First-principles data

| Formula | Symmetry | Case | Theory | Remark | Result |
|---|---|---|---|---|---|
| freestanding Hf₀.₅Zr₀.₅O₂ membrane with (110) faces and 8 cation layers, derived from the monoclinic P21/c polymorph | - | Hf and Zr in alternate planes, at +1.5% biaxial strain, bare | one-shot HSE06 on r2SCAN+rVV10 orbitals and geometries | not checked against measurements; the k-mesh can miss a band edge | IE (higher-E_vac face) 6.80 eV; ionization potential (IP) at the face with the lower vacuum level 6.77 eV; electron affinity Eea of the termination with the higher vacuum energy 1.53 eV; electron affinity of the surface with the lower vacuum level 1.50 eV; calculated electronic band gap (counting any surface states) 5.3 eV |
| Si(001)-(2×1)-Cl surface, one C atom located just below the surface reaction site | - | reaction SiCl2(g) + Cl* → SiCl3* (insertion in a surface bond) at a surface Si atom, 2.36 nm² cell | r2SCAN+rVV10 | - | Si-Si bond length of the newly formed bond in the product 2.38 Å; interatomic distance of the newly created Si-Cl bond in the reaction product 2.02 Å |
| gas-phase reaction Hf(CH3O)3Cp + SiF(OH)(OSiH3)2 → Hf(OSiF(OSiH3)2)(CH3O)3 + CpH | - | second reactant: a molecular model of a silanol beside a fluoride; surface modeled: silica | ωB97X-D3(BJ) | - | d(Hf–O) of the new bond in the first product 1.99 Å; Mayer bond order of the new Hf-O bond in the first product 0.88; net atomic charge of Hf in the first product by Hirshfeld partitioning 0.86 e; interatomic distance R(H-C) of the newly created bond in the second product 1.11 Å; Mayer bond order of the new H-C bond in the second product 0.92 |
| HfO₂:(Sc,Nb) in the polar Pca2₁ phase, on 12.5% and 12.5% of cation sites respectively | - | stress-free, one quasi-random Hf24Sc4Nb4O64 cell | PBEsol | - | εr^S (static, mean) 24.7; εaa(0) at fixed strain, a being the long axis 22.1; strain-clamped static dielectric constant εbb 27.1; polar-axis (c) static dielectric constant, strain-clamped 24.8 |
| reaction Mo(CH2CHCH2)Cp(CO)2* → Mo(CH2CHCH2)Cp(CO)* + CO* on Mo(110) precovered with 4.6 H per nm² | - | 1.75 nm² cell | RPBE//rev-vdW-DF2 | a bond is so stretched that an adsorbate may be little more than its pieces; an adsorbed state may be short-lived | activation barrier relative to the adsorbed reactant 0.32 eV |
| F at an interstitial site in amorphous In-Ga oxide (In:Ga = 2:1 at. ratio) | - | at a site where it rests at charge -1 as a fluoride ion, with F bonded to Ga at 2.07 Å, In at 2.24 Å, In at 2.29 Å, Fermi level at the conduction band minimum, against ½F2 | HSE06 (relaxed in HSE06) | a learned potential made the glass; not checked against measurements; one site in one model | E_f (q = -1) -2.00 eV |
| amorphous-phase InGaZnO₄ | - | O atom (bonded to 3 In and 1 Zn; 2.46 Å from the defect) at an O vacancy holding one H (charge -1; as H on metal; the missing O was bonded to 2 In and 1 Zn; nearest metals In at 2.0 Å, In at 2.1 Å, Zn at 2.4 Å, Ga at 2.8 Å and Ga at 2.9 Å) | r2SCAN | not checked against measurements; a learned potential made the glass; metals trap two of the electrons, and in HSE06 such forms are almost never as stable as charge +1; without the cell's charged background, about 0.2 eV higher per unit of positive charge; with the core hole its sign may differ | initial-state chemical shift of the O 1s binding energy from its mean in the defect-free film -0.22 eV; initial-state O 1s core-level binding energy shift relative to the same atom in the defect-free structure -0.18 eV |
| heavily doped InP (F-43m) with 1.56% substitution of In by Cd ([Cd] = 3.1×10²⁰ cm⁻³) | - | periodic array of neutral dopants, at the undoped r2SCAN+rVV10 lattice, no spin-orbit coupling | r2SCAN | the same calculation in HSE06 missed its lab check | shift of the absorption onset to higher energy on adding as many holes to the rigid bands of the undoped host 0.214 eV; hole optical mass from rigid-band filling of the pure host to the same carrier concentration 0.496 m0; rigid-band unscreened plasma energy of the pristine host at equal hole density 0.923 eV |
| AlHBr₂* → AlBr₂* + H* on the Al-terminated Al₃Ta(110) surface | - | - | rev-vdW-DF2 | this method missed its lab check; the top lies below the separated reactants or products | activation barrier relative to the adsorbed reactant 0.56 eV; transition-state energy referenced to the vapor-phase reactant -1.79 eV |
| methylated amorphous SiO2 (a model of SiOCH), with 2.8 Si-CH3 and 1.4 OH per nm² | - | reaction O-H* + Ru(tmm)(CO)3 → O-Ru(CO)3(tmm·H)* (Ru(tmm)(CO)3 = tricarbonyl(trimethylenemethane)ruthenium) at a full inhibitor layer of butanoic acid (bound by nPrCOOH + OH* → C4H7O2* + H2O; 0.7 per nm²), 1.45 nm² cell, gas at 10 Pa | transition-state theory on rev-vdW-DF2//r2SCAN+rVV10 | not checked against measurements; one patch of a glass that a learned potential made; the product can fall back, so it assumes a further step that takes 1 s; the slab may have a lower form; with estimated vibrations | common logarithm of the net per-site reaction rate in s⁻¹ at 150 °C, competition from other reactions ignored -29.2; common logarithm of the net per-site reaction rate in s⁻¹ at 250 °C, competition from other reactions ignored -26.3; common logarithm of the net per-site reaction rate in s⁻¹ at 350 °C, competition from other reactions ignored -24.3 |
| amorphous oxide with a metal composition of In:Ga:Zn = 1:3:2 | - | In atom (with a share of the trapped electrons; neighbours O at 2.13, 2.17 and 2.17 Å; nearest metal Ga at 2.63 Å; 3.52 Å from the defect) at interstitial H (charge -1; as a hydroxyl; nearest metals Zn at 2.6 Å, Ga at 2.6 Å, Ga at 2.7 Å, In at 3.3 Å and In at 3.3 Å) | HSE06 ΔSCF on r2SCAN geometries | not checked against measurements; a learned potential made the glass; metals trap two of the electrons, and in HSE06 such forms are almost never as stable as charge +1; without the cell's charged background, about 0.2 eV higher per unit of positive charge | indium 3d core-level binding energy minus its mean value in the film without defects -0.54 eV |
| SiH₄ on amorphous HfO₂ bearing 6.7 nm⁻² F | - | coverage 0.84 per nm², intact | RPA+rSE@PBEsol//r2SCAN+rVV10 | not checked against measurements; one small patch, and a learned potential made the glass; the surface is metastable, as it has a lower form | energy of adsorption, negative when adsorption is favorable -0.49 eV |
| clean Si(001)-(2×1) with a top layer of Ge | - | reaction Ge2H6(g) → GeH3* + GeH3* (dissociative adsorption; the two halves go to facing atoms of two dimer rows) at whichever two nearby dimer atoms give the lowest path (bare Ge and bare Ge), 2.36 nm² cell | rev-vdW-DF2//r2SCAN+rVV10 | not checked against measurements | reactant adsorption energy (negative if bound) -0.56 eV; reaction energy with the separated reactants as the zero of energy, to the product -1.23 eV; reaction energy relative to the separated reactants, product at the best site found -1.72 eV |
| H at an interstitial site in amorphous In-Ga-Zn oxide (In:Ga:Zn = 1:3:6 at. ratio) | - | Fermi level at the conduction band minimum, against ½H2 | r2SCAN | a learned potential made the glass; the activation energy is too high, to judge by measurements | sample-to-sample σ of the lowest-site formation energy plus long-range migration barrier, q = +1 0.05 eV |
| beta-Ga₂O₃ | No. 12 | arsenic-for-oxygen substitution, on the O site with 4 Ga neighbours at a mean 2.01 Å, net spin 0 μB at charge +3 and 1 μB at charge +2, in a metastable form at charge +2 | DD-r2SCAN | it has rearranged away from the named sites; one charge is never the lowest (negative U) | ε(3+/2+) − Ev 4.16 eV; Ec − ε(3+/2+) 1.39 eV |
| the gas-phase reaction SiH3(NSi2H6) + NH3 → SiH2(NH2)(NSi2H6) + H2 | - | NSi2H6: disilylamido | PBE0-D3(BJ) | - | magnitude of the imaginary frequency at the transition state 1288 1/cm; dTS(N-H), breaking bond 1.195 Å; dTS(Si-H), breaking bond 1.949 Å; transition-state H-H bond length (bond being formed) 1.164 Å; forming Si-N bond length in the transition state 1.861 Å |
| gas-phase reaction HfCl3(OiPr) → HfCl2(OiPr) + Cl | - | - | a collision-limit estimate on ωB97M-V//PBE0-D3(BJ) | not checked against measurements | upper limit of log10 k∞ (k∞ in s⁻¹) at 200 °C -39.7; upper limit of log10 k∞ (k∞ in s⁻¹) at 300 °C -29.9; upper limit of log10 k∞ (k∞ in s⁻¹) at 400 °C -22.9 |
| Mo(N(CH3)2)2 adsorbed on Si-terminated tetragonal MoSi2(112) precovered with 14.5 Si per nm² | - | 1.65 nm² cell | rev-vdW-DF2 | this method missed its lab check on clean surfaces; the surface itself rearranges; the search may have missed a lower arrangement of the layer | formation energy referenced to solid Mo and gas-phase CH₄, NH₃ and H₂ 2.82 eV |
| SiCO glass without hydrogen (carbon content 9 at.%, represented by Si₄₂C₁₀O₆₄) | - | one H2 molecule, at one cell's bottleneck, in a ring of 7 Si and 7 O atoms, centred 2.3 Å from the nearest atom of the undisturbed glass, closest contact H to O 2.21 Å, at the transition state | r2SCAN+rVV10 | the glass is a bond-switching model | highest harmonic vibrational wavenumber of the guest in the rigid glass 4430 1/cm; ω_harm of the guest (2nd highest mode, fixed host) 650 1/cm; harmonic vibrational frequency of the guest's 3rd highest mode with the glass atoms frozen 480 1/cm; harmonic wavenumber ν̃ of the 4th highest guest mode in a rigid glass matrix 430 1/cm; harmonic wavenumber ν̃ of the 5th highest guest mode in a rigid glass matrix 330 1/cm |
| gas-phase dissociative attachment (e + Te(NH₂) → NH₂ + Te⁻) | - | - | r2SCAN-D4//ωB97X-D3(BJ) | not checked against measurements | 0 K thermochemical threshold energy 0.24 eV |
| AlH₃(N(CH₃)₃)(a) → AlH₂(N(CH₃)₃)(a) + H(a) on iridium(111) | - | - | harmonic transition-state theory on RPBE//rev-vdW-DF2 | it probably has a faster way to split | log10(kf/s⁻¹) at 200 °C 12.3; log10(kf/s⁻¹) at 300 °C 12.5; log10(kf/s⁻¹) at 400 °C 12.6; log10 of the reverse rate constant in s⁻¹ at 300 °C, per site at unit coverages 11.3; log10 of the reactive uptake coefficient per gas-surface collision at T = 300 °C 0.0 |
| gaseous SnH3(OH) | - | name: trihydrido(hydroxo)tin | ωB97M-V without VV10//ωB97X-D3(BJ) | not checked against measurements | static isotropic electronic polarizability α_iso 6.72 Å^3 |
| gas-phase reaction IrCp(C2H4)2 + NH3 → Ir(NH2)(C2H4)2 + CpH | - | - | PBE0-D3(BJ) | - | magnitude of the imaginary frequency at the transition state 782 1/cm; dTS(N-H), breaking bond 1.491 Å; dTS(Ir-C), breaking bond 3.135 Å; forming C-H bond length in the transition state 1.243 Å; forming Ir-N bond length in the transition state 2.039 Å |
| Si–N bond cleavage in Si(CH₃)(OH)₂-NHSiH₃ (a cluster model of SiCN) by OH⁻ in aqueous solution | - | 3 further explicit waters, etchant at 1 mol/L, associative path | PBE0-D3(BJ)/SMD//B3LYP-D4 | this method missed its lab check; the change with temperature is unreliable; ωB97M-V's Si-N barriers are far below those from measured etch rates | common logarithm of the transition-state theory (TST) rate per bond per second in 1 molar etchant at 80 °C 1.0 |